Calculated properties

When ReSSe [Pm] (on the lattice of WSSe) is calculated with r2SCAN, the N(E) within ~0.4 eV of EF is 0.412 states/eV per atom.
When C₁₂H₈Br₂AuN₄ [#2] (at 5 GPa) is calculated with HSE06+D3(BJ) (remark: doubtful: the average over energy may be far from the value at the Fermi level itself, and can even change the other way), the N(E) within ~0.4 eV of EF is 0.103 states/eV per atom.
When ZrCoSi [#62] is calculated with PBEsol, the N(E) within ~0.4 eV of EF is 0.709 states/eV per atom.
When Co₅Pd₂Ni₅ [#12] ((010) plane strained biaxially by -2%) is calculated with PBEsol, the N(E) within ~0.4 eV of EF is 1.151 states/eV per atom, the spin polarization near the Fermi level is -65.25 %, the largest local magnetic moment (spin contribution) is 1.728 Bohr magnetons, the E_strained − E_unstrained is 8.886 meV/atom and the mean in-plane stress σ∥ (positive = tensile) is -6.539 GPa.
When Ti₂Zr₂Se₇Te [#6] is calculated with rev-vdW-DF2, the N(E) within ~0.4 eV of EF is 0.315 states/eV per atom.
When Ti₂CuAl₃ [#194] is calculated with HSE06, the N(E) within ~0.4 eV of EF is 0.361 states/eV per atom, the spin polarization near the Fermi level is -34.01 % and the largest local magnetic moment (spin contribution) is 0.818 Bohr magnetons.
When BaCaIn2Bi4 [Imma] (on the lattice of BaCaMg2Bi4) is calculated with r2SCAN (remark: doubtful), the N(E) within ~0.4 eV of EF is 0.578 states/eV per atom.
When La₂YMn₄Sn₄ [#71] (at 4 GPa) is calculated with r2SCAN (remark: not the ground state), the N(E) within ~0.4 eV of EF is 0.699 states/eV per atom, the spin polarization near the Fermi level is -63.62 % and the largest local magnetic moment (spin contribution) is 4.012 Bohr magnetons.
We ran MVS on TaW₃S₄Se₄ [#44] and found that its N(E) within ~0.4 eV of EF is 0.246 states/eV per atom.
We ran HSE06 on HfNbS4 [P-3m1] (+0.8% uniaxial strain along [1-100]) and found that its N(E) within ~0.4 eV of EF is 0.288 states/eV per atom.
We ran PBEsol on Ru₆Cu₂IrCo₆ [#8] (uniaxial [001] strain of -0.8%) (remark: not the ground state) and found that its N(E) within ~0.4 eV of EF is 1.338 states/eV per atom, its spin polarization near the Fermi level is -11.94 %, its largest local magnetic moment (spin contribution) is 1.317 Bohr magnetons, its E_strained − E_unstrained is 1.011 meV/atom and its uniaxial stress (tension positive) is -3.493 GPa.
When MnGe₄ [#69] is calculated with PBEsol+SOC, the N(E) within ~0.4 eV of EF is 0.567 states/eV per atom, the largest local magnetic moment (spin contribution) is 0.951 Bohr magnetons and the maximum absolute m_orb over all atomic sites is 0.028 Bohr magnetons.
When Ti₂Pt₃S₄Se₆ [#156] (at 8 GPa) is calculated with HSE06+D3(BJ), the N(E) within ~0.4 eV of EF is 0.178 states/eV per atom.
We ran rev-vdW-DF2 on TiW₄Se₁₀ [#164] and found that its N(E) within ~0.4 eV of EF is 0.455 states/eV per atom.
When AuAlF₅ [#85] is calculated with r2SCAN-L (remark: doubtful: differences from other cells or methods may come from unequal k-meshes, smearings or other settings), the N(E) within ~0.4 eV of EF is 0.180 states/eV per atom.
We ran HSE06 on WMoRu₅Ir [#38] and found that its N(E) within ~0.4 eV of EF is 0.631 states/eV per atom.
When ZrSn₃S₇Te [#156] (in the TiSn₃S₇Te lattice) is calculated with rev-vdW-DF2, the N(E) within ~0.4 eV of EF is 0.234 states/eV per atom.
We ran r2SCAN on Ir2Ga5 [C2/c] (-3% uniaxial strain along [010]) and found that its N(E) within ~0.4 eV of EF is 0.168 states/eV per atom, its E_strained − E_unstrained is 8.773 meV/atom and its uniaxial stress (tension positive) is -5.826 GPa.
We ran SOGGA on Ni₃B [#121] (in the Fe₃B lattice) and found that its N(E) within ~0.4 eV of EF is 0.860 states/eV per atom.
When TaNiPt [#12] is calculated with optPBE-vdW, the N(E) within ~0.4 eV of EF is 0.479 states/eV per atom.
When Ru3Ir2PdNi6 [Pmm2] (on the lattice of Fe3Ir2PdNi6) is calculated with r2SCAN, the N(E) within ~0.4 eV of EF is 1.385 states/eV per atom.
We ran SCAN+rVV10 on Ba₅V₅O₁₄ [#164] (at 8 GPa) and found that its N(E) within ~0.4 eV of EF is 0.258 states/eV per atom, its spin polarization near the Fermi level is 94.27 % and its largest local magnetic moment (spin contribution) is 1.964 Bohr magnetons.
We ran MS0 on Cu₃Pb₃Se₅Te [#156] and found that its N(E) within ~0.4 eV of EF is 0.556 states/eV per atom.
When AgInS₂ [#31] is calculated with AM05, the N(E) within ~0.4 eV of EF is 0.073 states/eV per atom.
When C₁₂H₁₂Br₄CuN₂ [#2] (at 4 GPa) is calculated with rVV10, the N(E) within ~0.4 eV of EF is 0.077 states/eV per atom.
When CoNi₅O₈ [#216] ((111) plane strained biaxially by +2%) is calculated with PBEsol (remark: doubtful), the N(E) within ~0.4 eV of EF is 0.485 states/eV per atom, the spin polarization near the Fermi level is -77.02 %, the largest local magnetic moment (spin contribution) is 2.269 Bohr magnetons, the E_strained − E_unstrained is 6.741 meV/atom and the mean in-plane stress σ∥ (positive = tensile) is 5.988 GPa.
When Fe₅Ni₆Al [#71] (uniaxial [001] strain of -0.75%) is calculated with PBEsol, the N(E) within ~0.4 eV of EF is 0.795 states/eV per atom, the spin polarization near the Fermi level is -32.17 %, the largest local magnetic moment (spin contribution) is 2.659 Bohr magnetons, the E_strained − E_unstrained is 0.256 meV/atom and the uniaxial stress (tension positive) is -0.937 GPa.
When HfNb₃Co₈Al₄ [#221] is calculated with r2SCAN, the N(E) within ~0.4 eV of EF is 0.305 states/eV per atom, the spin polarization near the Fermi level is 91.39 % and the largest local magnetic moment (spin contribution) is 1.068 Bohr magnetons.
We ran WC on PuIn₃ [#123] (remark: not the ground state) and found that its N(E) within ~0.4 eV of EF is 2.014 states/eV per atom and its largest local magnetic moment (spin contribution) is 5.094 Bohr magnetons.
When Hf4NbMoN6 [Amm2] is calculated with rev-vdW-DF2, the N(E) within ~0.4 eV of EF is 0.323 states/eV per atom.
We ran PBEsol+SOC on NpAlGa [#156] and found that its N(E) within ~0.4 eV of EF is 1.359 states/eV per atom, its largest local magnetic moment (spin contribution) is 3.143 Bohr magnetons, its maximum absolute m_orb over all atomic sites is 2.470 Bohr magnetons and its energy measured from that of the P6/mmm ordering with an unlike-pair fraction of 20% is -3.788 meV/atom.
We ran OFR2 on In4Ga2N5As [P3m1] and found that its N(E) within ~0.4 eV of EF is 0.193 states/eV per atom.